| compound | space group | case | functional | remark | net spin moment of the cell [μB] | largest spin moment on one atom [μB] |
|---|---|---|---|---|---|---|
| SnGe10Si | P3m1, No. 156 | neutral Ge vacancy (site 9 of 10), 48-atom supercell | DFT (LDA) | doubtful | 0.152 | 0.044 |
| Sr2CaPbSe4 | P2/m, No. 10 | Al dopant on a Pb site, sublattice concentration 1/4 | DFT-PBEsol | doubtful | 0.333 | 0.121 |